First-principles data

compound; space group; system; theory; remark; result
h-BN; P63/mmc; Si on B's site next to a vacancy of N, at the measured lattice, charge -1, spin 1/2, about C2 symmetry, nucleus: B with 3 N at 1.42 to 1.44 Å, 2.68 Å from the atom with the most spin, mean of 2 alike; DD-PBE0 on HSE06 geometries; -; "¹¹B isotropic HFCC 1.58 MHz; ¹¹B anisotropic hyperfine constant b (A∥ = a + 2b) 1.03 MHz; nuclear quadrupole coupling constant of ¹¹B 3.76 MHz; net unpaired spin inside the atomic Voronoi polyhedron 0.015 electrons"
AlAs; #216; Cu substituting for Al at the As core of a 30° Shockley partial, Burgers vector 1/6⟨112⟩, line along ⟨110⟩, glide plane (111), core structure: glide set, with its core atoms paired along the line, one defect per 16.1 Å of line; HSE06 on r2SCAN geometries; not checked against measurements; "stable q (core site, EF − EV = Eg/2) -1 e; lowest-formation-energy charge state in the bulk crystal, EF at midgap -1 e; (+1/0) transition level above the bulk valence band maximum for the defect in bulk material 0.08 eV; (0/-1) transition level above the bulk valence band maximum for the defect in bulk material 0.47 eV; (-1/-2) transition level above the bulk valence band maximum for the defect in bulk material 1.05 eV"
m-ZrO2; -; Cl_O-La_Zr pair, in its lowest form at each charge; hybrid DFT (HSE06); "the supercell may bias an open shell's anisotropy; unreliable, as a carrier is only weakly bound; not checked against measurements"; "ε(0/-1) − E_VBM at ΔV/V = -1.5% (hydrostatic) 4.983 eV; ε(0/-1) − E_VBM at ΔV/V = +1.5% (hydrostatic) 4.914 eV; Fermi level above EV at which the stable charge state changes between 0 and -1, with -2% biaxial strain in the (001) plane 5.036 eV; Fermi level above EV at which the stable charge state changes between 0 and -1, with +2% biaxial strain in the (001) plane 4.890 eV; (0/-1) charge transition level above the VBM at -1% strain under uniaxial stress along [100] 4.982 eV; (0/-1) charge transition level above the VBM at +1% strain under uniaxial stress along [100] 4.899 eV"
cubic diamond (C); -; O_C-Sn_C pair, charge -1, C1 symmetry; HSE06 at r2SCAN's lattice; -; oxygen–carbon bond distance in the defect center 1.292 Å
reaction MoBr4* + Si* → MoBr3* + SiBr* on Si-terminated tetragonal MoSi2(112) precovered with 16.9 Si per nm²; -; 1.24 nm² cell; RPBE//rev-vdW-DF2; "the layer has a lower arrangement that the search missed; the surface itself rearranges; the layer rearranges into a lower form than its reference; the clean surface's value is doubtful"; transition-state destabilisation relative to the clean surface, both energies referenced to the gas (positive = less stable) -0.55 eV
amorphous 5:1:6 indium-gallium-zinc oxide; -; "Zn atom (neighbours O at 1.95, 1.97 and 2.04 Å; H at 1.61 Å; nearest metal Zn at 2.80 Å; 1.61 Å from the defect) at an O vacancy holding two H (charge 0; as two H on metals; the missing O was bonded to 1 In and 2 Zn; nearest metals Zn at 1.9 Å, In at 2.1 Å, Zn at 2.1 Å, Zn at 2.8 Å and Zn at 3.0 Å)"; DFT (r2SCAN); "not checked against measurements; a learned potential made the glass; includes a lasting rearrangement of the glass; with the core hole its sign may differ"; "initial-state Zn 1s core-level shift (CLS) from the mean Zn binding energy in the defect-free film 0.48 eV; Zn 1s binding energy shift in the initial-state approximation, relative to the same atom without the defect 0.71 eV"
amorphous 3:2:1 indium-gallium-zinc oxide; -; O atom (bonded to 1 In, 1 Ga and 1 Zn at 1.85 to 2.17 Å), defect-free, quenched sample 4; r2SCAN with semicore states; "such values missed their lab check; a learned potential made the glass"; ¹⁷O quadrupole coupling constant (C_Q) 5.56 MHz
exit-channel complex of the gas-phase protolysis WF6 + CH3C(O)OH ⟶ W(CH3C(O)O)F5 + HF; -; singlet; ωB97X-D3(BJ); -; "distance between the H and F atoms that become bonded in the reaction 0.94 Å; MBO(H–F) for the bond formed during the reaction 0.94"
clean (111) surface of platinum; -; "Mo atom (in F5Mo; bonded to 5 F, and to Pt of the surface) of the adsorbed product of the step MoF6 → MoF5* + F*, coverage 0.94 per nm²"; r2SCAN ΔSCF on r2SCAN+rVV10 geometries; "its lab check passed, but had no case like this; the program warned about the relaxation's electronic state; its calibration, in a metal, may not carry over; the product may have lower forms; less sure for a transition metal in a compound"; Mo 3d5/2 BE (vs. EF, one-point calibration to experiment) 231.28 eV
Si2N2O; Cmc21; F on O's site, net spin 1 μB at charge 0 and 0 μB at charge -1, in a metastable form at charge -1; DFT (r2SCAN); "one charge is never the lowest (negative U); such energies were too low in their lab check"; "vertical luminescence energy for conduction-band electron capture, initial defect charge 0 0.24 eV; vertical optical transition energy for electron ionization at q = -1 3.02 eV; vertical luminescence energy for valence-band hole capture, initial defect charge -1 2.60 eV; vertical hole photoionization energy of the defect in charge state 0 5.39 eV"
O/Mo(110) (2×1), 0.5 ML in threefold hollow sites; -; band of the antisymmetric deformation of CH3 bonded to N (3 modes per cell) at the reacting site after the step SiMe3(NMe2) → SiMe3* + NMe2*, 1.1 nm² cell; r2SCAN+rVV10; the product may have lower forms; band composition (share of the assigned motion) 73 %
SiCl4 adsorbed on silicon-terminated RhSi(011) with the MnP structure (lattice axes b < a < c) and a precoverage of 7.6 Cl per nm²; -; 1.58 nm² cell; rev-vdW-DF2; -; d(Cl–Si) in the adsorbate 2.04 Å
AlTiN2; #141; In_Ti center, an ordered alloy; RPBE on r2SCAN geometries; not checked against measurements; defect formation energy of dissolved In, chemical potentials fixed by bulk In and bulk Ti 5.39 eV
Si; #227; Zr dopant on the Si lattice site at the Shockley partial with 30° between its line and Burgers vector, Burgers vector 1/6⟨112⟩, line along ⟨110⟩, glide plane (111), core structure: glide set, with its core atoms paired along the line, one defect per 15.4 Å of line; DFT (r2SCAN); -; "distance between zirconium and its closest atom in the bulk, charge 0 2.54 Å; q_Löwdin(Zr), bulk, defect charge 0 0.62 e; defect-induced volume change upon relaxation in the bulk, charge 0 6.6 Å³"
AlH(CH3)2 adsorbed on the Al/Ni-terminated (110) surface of NiAl at an acetylacetonate precoverage of 2.4 nm⁻²; -; 1.64 nm² cell, acac: acetylacetonate; r2SCAN+rVV10//rev-vdW-DF2; "the same calculation in rev-vdW-DF2 missed its lab check on clean surfaces; an adsorbed state may be short-lived"; adsorption energy E_ads (negative = bound) -1.88 eV
GeSe with an amorphous structure; -; reaction Ge-Ge + HCl → Ge-Cl + H-Ge of one molecule with one Ge-Ge bond, at one 2.58 Å bond picked for a low transition state, with the attacked Ge bonded to 3 Se and 1 Ge, and the leaving Ge to 1 Se and 2 Ge at angles of 93° and 97° to the bond, at the transition state; r2SCAN+rVV10; "a learned potential made the glass; the attacked bond doesn't fully break"; "atoms-in-molecules (AIM) charge on the Ge undergoing attack 0.71 e; Bader effective charge of the departing Ge atom 0.45 e; Bader charge of the chlorine from the molecule -0.56 e; q_Bader(transferred H) 0.06 e"
wurtzite GaN; P63mc; Si on Ga's site next to interstitial F, charge 0, Cs symmetry, local vibrational mode: the 6th highest of 10 found about its light atoms, shared by the defect's F and Si, in a phonon gap; DFT (r2SCAN); further local modes may be missing; "squared amplitude of the normalized mass-weighted eigenvector on a Ga atom 2.02 Å from the defect F 0.03; squared amplitude of the normalized mass-weighted eigenvector on a Ga atom 2.01 Å from the defect F 0.02; inclination to the c axis of the motion of the fluorine atom in the defect 55 deg"
amorphous In-Ga-Zn oxide (In:Ga:Zn = 1:2:1); -; "Ga atom (with a share of the trapped electrons; neighbours O at 1.83, 1.83 and 1.96 Å; nearest metal In at 2.63 Å; 1.67 Å from the defect) at an O vacancy with one H 3.9 Å away (charge -1; as H on metal; the missing O was bonded to 1 In and 2 Ga; the metals nearest to the vacant site are In at 1.4 Å, Ga at 1.7 Å, Zn at 2.2 Å, Ga at 2.8 Å and Zn at 3.6 Å)"; LAK on r2SCAN geometries; "such values missed their lab check; a learned potential made the glass; metals trap two of the electrons, and in HSE06 such forms are almost never as stable as charge +1"; "⁷¹Ga quadrupolar coupling constant C_Q 21.7 MHz; electric field gradient asymmetry parameter 0.50"
amorphous Ga-Zn-O with Ga:Zn = 1:2; -; O atom (neighbours Zn at 1.86 Å (which has 4 O), Zn at 1.88 Å (4 O), Zn at 1.91 Å (4 O)), defect-free, quenched sample 6, 1 eV broadening, energy scale calibrated to ZnO's measured peak; r2SCAN with a full core hole; "not checked against measurements; a learned potential made the glass"; "σ_peak (O K-edge absorption, 1st of 2 peaks) 0.99 Mb; absolute height of the 2nd of 2 peaks in the oxygen K-edge absorption spectrum 0.69 Mb"
amorphous SiBCN with 8% H (modelled as Si28B24N54C8H10); -; reaction B-C + HBr → B-Br + H-C of one molecule with one B-C bond, at one 1.61 Å bond picked for a low transition state and for a low product, with the attacked B bonded to 2 N and 1 C, and the leaving C to 4 B at angles of 109°, 111° and 118° to the bond; PBE0-D3(BJ) on r2SCAN+rVV10 geometries; "not checked against measurements; the glass is a bond-switching model; this glass's gap and easiest reactions may be those of defects"; initial-state energy (molecule next to the bond) referenced to the free gas and the bare glass -0.77 eV
elementary step RhH(PF3)4* → RhH(PF3)3* + PF3* over Rh(111) in the presence of 5.7 preadsorbed NH species per nm²; -; 1.57 nm² cell; harmonic transition-state theory on r2SCAN+rVV10//rev-vdW-DF2; "the same calculation in rev-vdW-DF2 missed its lab check on clean surfaces' barriers; any barrier to entering the layer is left out; the slab's lower magnetic state isn't used; may be too fast, as any rise to the separated fragments isn't counted"; log10 of the reactive uptake coefficient at 300 °C, excluding site blocking by the layer 0.0
baddeleyite-type HfO2; -; W_Hf-Zr_Hf pair, charge +1, spin 1/2, about C1 symmetry, nucleus: W with 7 O at 1.91 to 2.21 Å, part of the defect and with the most spin; DD-PBE0 on HSE06 geometries; "transition-metal guests' couplings missed their lab check; much of the isotropic part may be the PAW potential's error; the PAW potential made test molecules' isotropic parts too large; the orbital term is left out, and may be large; the isotropic part lacks core polarization"; isotropic hyperfine parameter a for ¹⁸³W -196 MHz
amorphous Ga-Zn-O with Ga:Zn = 1:5; -; "Zn atom (bonded to 5 O; 3.45 Å from the defect) at an O vacancy holding one H (charge +1; as H on metal; the missing O was bonded to 1 Ga and 3 Zn; nearest metals Ga at 1.7 Å, Zn at 2.0 Å, Zn at 2.3 Å, Zn at 2.4 Å and Zn at 3.4 Å)"; LAK on r2SCAN geometries; "such values missed their lab check; a learned potential made the glass"; ⁶⁷Zn NMR quadrupolar coupling parameter C_Q -11.6 MHz
a free-standing (111) film of 6 cation layers cut from polar orthorhombic (Pca21) HfO2; -; polar axis c, with 1 × (OH⁻ added on the positive face and H⁺ added on the negative face), doped with 2 Y for Hf and 1 O vacancy per 45 Å² cell, dopants in the outermost cation layer at the polarization's negative face; r2SCAN on r2SCAN+rVV10 geometries; "not checked against measurements; includes a lasting rearrangement of the host; sensitive to the arrangement of H"; E_vac offset change vs. undoped film (P+ face minus P− face) 1.00 eV
CaO; #225; in tension along [100], other stresses relaxed; DFT (r2SCAN); -; "ΔV/V0 at 1% tensile strain 0.6 %; ΔV/V0 at 2.5% tensile strain 1.5 %; ΔV/V0 at 5% tensile strain 3.1 %; ΔV/V0 at 7.5% tensile strain 4.7 %"
β-Si3N4(0001) with 6.0 NH2 and 6.0 NH per nm²; -; gain peak (mostly the symmetric C-H stretch of CH3 bonded to O) in the infrared difference spectrum (after less before, reacting groups only, field normal to the surface, 20 cm-1 line width) of the step N-H* + Si(nPr)(OMe)3 → N-Si(nPr)(OMe)2* + MeOH, 1.5 nm² cell; r2SCAN+rVV10; "not checked against measurements; the product may have lower forms"; increase in infrared intensity per cell (equivalent single line of the same height) 35 km/mol
iridium interstitial in amorphous ZrO2; -; charge +1, Fermi level at mid-gap, mean over cells' lowest sites; PBEsol on r2SCAN geometries; "not checked against measurements; a learned potential made the glass"; "formation energy in the Ir-rich limit (bulk Ir reference) 2.45 eV; solution energy (atomic Ir reference) -5.92 eV"
an extra Fe atom in amorphous Al2O3; -; charge +1, mean over cells' lowest sites; DFT (r2SCAN); a learned potential made the glass; "net Bader charge of Fe 0.79 e; net spin moment 3 μ_B"
amorphous In-Ga-Zn oxide (In:Ga:Zn = 5:1:3); -; H on metal at an O vacancy holding one H (charge +1); DFT (r2SCAN); "such values missed their lab check, which had only other elements; a learned potential made the glass; some sites aren't minima in HSE06; some sites include a lasting rearrangement of the glass"; average of abs(C_Q) for hydrogen-2 over the 3 sites where it is bound to 1 In and 1 Zn 0.056 MHz
RuO2; #136; rutile-type structure, in shear on (001) along [010], other stresses relaxed; DFT (r2SCAN); -; "strain perpendicular to the slip plane at a shear strain of 21% 0.0 %; strain perpendicular to the slip plane at a shear strain of 24.5% -0.1 %; strain perpendicular to the slip plane at a shear strain of 28% -0.3 %; strain perpendicular to the slip plane at a shear strain of 31.5% -0.6 %; strain perpendicular to the slip plane at a shear strain of 33.7% -1.0 %; strain perpendicular to the slip plane at a shear strain of 35% -1.3 %"
aqueous cleavage of the Si-Si bond of SiF3-SiH2CH3 (a cluster model of carbon-doped silicon) by HF; -; 3 further explicit waters, etchant at 1 mol/L, associative path; ωB97M-V/C-PCM//B3LYP-D4; this method missed its lab check; "Gibbs energy of activation at 25 °C taken as the largest increase from the reactants or any preceding minimum 133.6 kJ/mol; base-10 logarithm of the per-bond Eyring rate in s⁻¹ at 25 °C and an etchant concentration of 1 mol L⁻¹ -10.6"
low-density amorphous InGaZnO4 (5.53 g/cm³); -; "O atom (neighbours Ga at 1.90 Å (which has 4 O), Zn at 1.96 Å (5 O), In at 2.07 Å (4 O); 2.66 Å from the defect) at an O vacancy (charge 0; the missing O was bonded to 4 In; nearest metals In at 2.0 Å, In at 2.1 Å, In at 2.5 Å, In at 2.5 Å and Ga at 3.5 Å), 1 eV broadening, energy scale calibrated to ZnO's measured peak"; r2SCAN with a full core hole; "not checked against measurements; a learned potential made the glass"; "σ_peak (O K-edge absorption, 1st of 3 peaks) 1.21 Mb; absolute height of the 2nd of 3 peaks in the oxygen K-edge absorption spectrum 0.88 Mb; peak absorption cross section σ_peak at the oxygen K edge (3rd peak out of 3) 0.39 Mb"